| formula | space group | system | measured | functional | remark | result |
|---|---|---|---|---|---|---|
| TaRh2Ga | P4/mmm | (110) surface, 6.1 Å film | - | PBEsol | - | calculated E_g 0.00 eV |
| rhombohedral In5NAs3Sb | R3m, #160 | - | - | r2SCAN+SOC | - | average DOS within approximately ±0.4 eV of the Fermi level 0.078 states/eV per atom |
| 9R-BaRuO3 | R-3m | Na substituting for Ba (site 2 of 2), 1 in 6 | - | PBEsol | - | average DOS within approximately ±0.4 eV of the Fermi level 0.589 states/eV per atom |
| monoclinic In3Al2N3P2 | Cm, #8 | - | - | M08-HX | - | calculated maximum bandgap in the neighbourhood of the Fermi energy 2.761 eV; calculated highest occupied to lowest unoccupied eigenvalue gap 2.761 eV |
| tetragonal ScSbO4 | I4_1md, #109 | tin dopant on an antimony site (SnSb), site fraction 1/4 | - | mBEEF | doubtful: it includes the strain energy of another functional's geometry | substitution energy E_sub 1.32 eV |
| Co3Pt2Pd2Ni | P-4m2 | Al substituting for Co (site 3 of 3), 1 in 12 | - | r2SCAN | - | cell length a 3.833 Å; c-axis length 7.243 Å; ⟨d⟩ from the doped site to its 12 NNs 2.677 Å; lattice volume change on a per-atom basis 0.722 % |
| orthorhombic Ta5Si | Cmmm, #65 | - | Ta5Si (hexagonal): density 12.86 g/cm³ (theoretical density) | r2SCAN | - | density 14.96 g/cm³; ⟨d_NN⟩ 2.772 Å; cell length a 4.453 Å; lattice parameter b 13.36 Å; c-axis length 3.480 Å; average bond length from Ta to its 8 closest atoms 2.831 Å |
| orthorhombic perovskite ZnGeO3 | - | - | - | MACE-MPA-0 (machine-learned potential) | - | mean atomic volume 9.7 Å^3/atom |
| Sc6Te2Se | C2/m | neutral Sc vacancy (next to 2 Se), 27-atom cell | - | PBEsol | - | average DOS within approximately ±0.4 eV of the Fermi level 0.887 states/eV per atom |
| NiPdIr4Si4 | C2/m | - | - | HISS | - | average DOS within approximately ±0.4 eV of the Fermi level 0.277 states/eV per atom |
| α2-Ti3Al | - | neutral antisite aluminum on the titanium sublattice (AlTi), supercell size: 24 atoms, chemical potential limit: Al-rich | - | PET-OMat-S (machine-learned potential) | - | defect formation energy -0.67 eV |
| monoclinic ordered Mg0.5Cd0.25Zn0.25S0.75Te0.25 | Pm, #6 | - | - | PET-MAD-S 1.6 (machine-learned potential) | - | mean atomic volume 24.8 Å^3/atom |
| CoPtCu | P4mm | (110) surface, 5.7 Å film | - | PBEsol | - | average DOS within approximately ±0.2 eV of the Fermi level 0.966 states/eV per atom; near-E_F spin polarization -40.66 %; largest single-site spin moment (m_max) 1.972 μB |
| rhombohedral RbTlBr3 | R-3, #148 | - | - | r2SCAN | - | calculated maximum bandgap in the neighbourhood of the Fermi energy 1.944 eV; calculated highest occupied to lowest unoccupied eigenvalue gap 1.150 eV |
| tetragonal Ti3NbCo2 | P4/mmm, #123 | - | - | PBEsol | - | mean atomic volume 14.1 Å^3/atom |
| orthorhombic YGe2NbO6 | Amm2, #38 | (010) face, 12.4 Å slab | - | SOGGA | doubtful: it includes the strain energy of another functional's geometry | surface energy 0.58 J/m2 |
| orthorhombic Nb5VIrAu | Pmm2, #25 | - | - | PET-OMat-S (machine-learned potential) | - | isotropic shear modulus μ (Hill approximation) 76.14 GPa; Hill Young's modulus E_H 202.1 GPa; maximum zone-centre phonon frequency ω_max of the modelled cell 298.6 cm^-1; excess enthalpy over a mechanical mixture of Pm-3 V6IrAu and Pm-3 Nb6IrAu 33.04 meV atom⁻¹; ν (Hill average) 0.327; polycrystalline P-wave velocity 5.198 km s⁻¹ |
| YSc2Pd3 | P4/mmm | - | - | SevenNet-0 (machine-learned potential) | - | K_0 103 GPa |
| ferroelectric orthorhombic HfO2 | - | - | HfO2 (phase not stated): band gap 6.0 eV (gate oxide) | HSE06 | - | calculated maximum bandgap in the neighbourhood of the Fermi energy 6.010 eV; calculated highest occupied to lowest unoccupied eigenvalue gap 6.010 eV |
| orthorhombic Ti2NbVO8 | Imm2, #44 | - | - | HSE06 | - | total magnetic moment per atom 0.17 μ_B/atom |
| hexagonal Ca2Pd3Sb | P6_3/mmc, #194 | (10-10) face, 9.7 Å slab | - | TASK | doubtful | average DOS within approximately ±0.2 eV of the Fermi level 0.443 states/eV per atom |
| HfWO4 | I41md | (110) surface, 7.2 Å film | - | r2SCAN+D3(BJ)-ATM | - | VBM depth below vacuum 4.22 eV |
| orthorhombic Sc5Si2Bi | Fmmm, #69 | neutral antisite scandium on the bismuth sublattice (ScBi), 32-atom host supercell, chemical potentials taken from the elemental phases | - | PET-MAD-S 1.6 (machine-learned potential) | - | defect formation energy 3.37 eV |
| monoclinic OsRh4 | C2/m, #12 | - | - | PBEsol | - | average DOS within approximately ±0.4 eV of the Fermi level 1.160 states/eV per atom; isotropic shear modulus μ (Hill approximation) 189.9 GPa; Hill Young's modulus E_H 475.5 GPa; ν (Hill average) 0.252; polycrystalline P-wave velocity 6.239 km s⁻¹; polycrystalline shear wave velocity 3.594 km s⁻¹ |